Calculated properties

compound, symmetry, functional, direct-exciton EB with ionic screening included [eV], direct-exciton radius r_exc including lattice polarization [angstrom]
monoclinic ordered ZnTe₀.₅S₀.₅, "Cm, No. 8", "Pollmann-Büttner model on r²SCAN+rVV10, with the ions' screening", 0.0172, 41.2